Measurements on ZrSiSe (P4/nmm) find a density of 5.98 g/cm³ (tetragonal, X-ray density). ZrSiSe (#129) was studied in rev-vdW-DF2, where its crystal density equals 5.94 g/cm3, its decomposition energy ΔE<sub>d</sub> (compound minus competing phases) equals -116 meV/atom and its N(E<sub>F</sub>) equals 0.12 per eV per atom.
TaNbRe2 (Fm-3m) was studied in r²SCAN, where its mean atomic volume equals 16.2 Å^3/atom.
Within rev-vdW-DF2, Hf<sub>2</sub>SnB<sub>2</sub> (#166) is found to have an E<sub>f</sub> of -0.72 eV/atom.
Within r²SCAN, Mg<sub>2</sub>SnAs<sub>2</sub>Se (#119) is found to have an E<sub>f</sub> of -0.75 eV/atom.
K<sub>2</sub>Se<sub>2</sub> (#189) was studied in r2SCAN+rVV10, where its shear modulus equals 10 GPa and its Young's modulus of elasticity equals 25 GPa.
Within r2SCAN+rVV10, ZrTeSe<sub>2</sub> (#6) is found to have a magnetization M of 0.00 μB/atom.
ordered GeTe<sub>0.5</sub>Se<sub>0.5</sub> (#166) was studied in r²SCAN, where its mean atomic volume equals 24.4 Å^3/atom.
Within phonons alone in r2SCAN, at 300 K, Ag<sub>3</sub>Au<sub>2</sub>In (#155) is found to have a mean free path of conduction electrons at room temperature with the r2SCAN meta-GGA of 14.5 nm.
Within HSE, Al<sub>4</sub>GeO<sub>8</sub> (#115) (temperature: 300) is found to have a κ<sub>L</sub> along c at room temperature (HSE06, phonon BTE) of 30.87 W/(m K).
In the lab, CoSi2 (Fm-3m) shows a formation enthalpy of -24.6 kcal/mol (298 K). Within r²SCAN, fluorite-type CoSi<sub>2</sub> is found to have an E<sub>f</sub> of -0.40 eV/atom.
Within HSE, Na3TaNb2O6 (P-6m2) is found to have a calculated band-gap energy of 2.11 eV.
Within r²SCAN, Ca<sub>2</sub>Pd<sub>2</sub>Sn (#15) is found to have a mean imaginary relative permittivity ε″ due to interband transitions in the 800–2500 nm range of 25.9, a spectrally averaged (700–1350 nm) volume-normalised absorption of a small nanosphere in water of 5.8 μm² per μm³ and a spectrally averaged (400–700 nm) volume-normalised absorption of a small nanosphere in water of 28.1 μm² per μm³.
ZnGa<sub>2</sub>Te<sub>4</sub> (#82) (temperature: 300) was studied in Boltzmann equation in PET-MAD, on a structure that the potential relaxed and DFT didn't, where its off-diagonal fraction κ<sub>OD</sub>/κ<sub>L</sub> at room temperature (phonon Boltzmann transport, MLFF) equals 0.68 %, its relative contribution of four-phonon processes to the scattering of heat-carrying modes at room temperature, from the Boltzmann transport equation with a machine-learned potential equals 6.9 %, its cutoff MFP giving half of the total lattice thermal conductivity at room temperature by the BTE with a machine-learned force field equals 104.2 nm, its lattice thermal conductivity κ<sub>a</sub> at room temperature (Boltzmann transport, ML potential) equals 5.85 W/(m K), its b-axis lattice thermal conductivity at room temperature (machine-learned interatomic potential, phonon BTE) equals 5.85 W/(m K) and its lattice thermal conductivity along the c axis at room temperature (BTE, MLIP) equals 6.64 W/(m K).
Ba<sub>6</sub>Mg<sub>12</sub>Bi<sub>11</sub>Sb (#157) was studied in r²SCAN, where its E<sub>f</sub> equals -0.81 eV/atom.
Tl2Ru2O7 (Fd-3m) was studied in r²SCAN, where its mean atomic volume equals 12.1 Å^3/atom.
The (101) facet of (B<sub>2</sub>P<sub>3</sub>H<sub>12</sub>)(BF<sub>4</sub>) (#1) was studied in r2SCAN+rVV10, where its E<sub>surf</sub> equals 0.14 J m⁻².
AuAlSi2As4 (I-4) (temperature: 300) was studied in Boltzmann equation in PET-MAD, on a structure that the potential relaxed and DFT didn't, where its largest eigenvalue of the κ<sub>l</sub> tensor at room temperature (MLIP + BTE) equals 3.69 W/(m K), its Boltzmann-transport lattice thermal conductivity κ<sub>l</sub> along the poorest-conducting direction at room temperature from a machine-learned force field equals 2.80 W/(m K), its lattice thermal conductivity anisotropy ratio κ<sub>max</sub>/κ<sub>min</sub> at room temperature (BTE, machine-learned potential) equals 1.31, its average lattice thermal conductivity without isotope scattering at room temperature from the Boltzmann transport equation with a machine-learned interatomic potential equals 3.41 W/(m K), its off-diagonal fraction κ<sub>OD</sub>/κ<sub>L</sub> at room temperature (phonon Boltzmann transport, MLFF) equals 3.13 % and its relative contribution of four-phonon processes to the scattering of heat-carrying modes at room temperature, from the Boltzmann transport equation with a machine-learned potential equals 15.3 %.
Within phonons alone in r2SCAN, at 300 K, VCr3B8 (Pm) (spin-orbit: if heavy) is found to have a phonon-limited electrical resistivity at room temperature (r2SCAN, including any spin-orbit correction) of 15.07 μΩ·cm and an electronic mean free path ℓ at room temperature from r²SCAN, with any spin–orbit coupling correction included of 7.8 nm.
Within r2SCAN+rVV10, Pd<sub>4</sub>Au<sub>6</sub>Po<sub>4</sub>Te<sub>7</sub> (#164) is found to have a magnetization M of 0.00 μB/atom.
In2Te (P-3m1) was studied in r2SCAN+rVV10, where its calculated band-gap energy equals 0.00 eV.
Within r2SCAN+rVV10, PbPoO3 (Pna21) is found to have a magnetization M of 0.00 μB/atom.
The (11-21) surface of Si5C2N4 (P31m) was studied in r²SCAN (remark: may be polar), where its E<sub>surf</sub> equals 3.13 J m⁻².
Na3TaO4 (P2/c) was studied in HSE, where its calculated minimum direct energy gap equals 6.36 eV.
Rb<sub>2</sub>BaSnTe<sub>4</sub> (#14) was studied in r2SCANh, where its mean atomic volume equals 43.3 Å^3/atom.